HSE06 predicts that Bi$_{\mathrm{Te}}$ in CdZn$_{2}$STe$_{2}$ in C222 (25% Bi) has a calculated E$_{gap}$ (HOMO-LUMO) of 0.000 eV.
DD-r2SCANH predicts that neutral V$_{\mathrm{Cl}}$ (next to 3 Mn) in MgMn$_{2}$Cl$_{6}$ in C2/m (36-atom cell) (remark: not the ground state) has a calculated E$_{gap}$ (HOMO-LUMO) of 3.278 eV, a total magnetization of the cell of 39 μ_B and a max. atomic spin moment m$_{s}$ of 4.657 μ_B.
HSE06 gives neutral Ga$_{\mathrm{Al}}$ (site 1 of 7) in GaAl$_{7}$N$_{4}$P$_{4}$ in Cm (48-atom cell) a calculated E$_{gap}$ (HOMO-LUMO) of 0.137 eV.
rVV10 gives Br substituting for Te (site 1 of 4) in In8Te4Se3S in P3m1 (1 in 12) a calculated E$_{gap}$ (HOMO-LUMO) of 0.000 eV.
HSE06 predicts that Pb$_{\mathrm{Ti}}$ in CaTiF$_{5}$ in C2/c (16.7% Pb) has a calculated E$_{gap}$ (HOMO-LUMO) of 1.688 eV, a total magnetization of the cell of 4 μ_B and a max. atomic spin moment m$_{s}$ of 0.767 μ_B.
LDA gives CsRbCd$_{2}$Sb$_{2}$ in P-3m1 a calculated E$_{gap}$ (HOMO-LUMO) of 0.000 eV.
DD-r2SCANH predicts that neutral V$_{\mathrm{W}}$ (next to 3 Se and 3 Te) in W$_{2}$SSe$_{2}$Te in P3m1 (24-atom cell) (remark: doubtful) has a calculated E$_{gap}$ (HOMO-LUMO) of 0.119 eV and a total magnetization of the cell of 0.000 μ_B.
HSE06 predicts that neutral Vac$_{\mathrm{O}}$ (site 4 of 4) in MgMnVP$_{2}$O$_{8}$F$_{2}$ in P-1 (30-atom cell) has a calculated E$_{gap}$ (HOMO-LUMO) of 0.255 eV, a total magnetization of the cell of 12 μ_B and a max. atomic spin moment m$_{s}$ of 4.003 μ_B.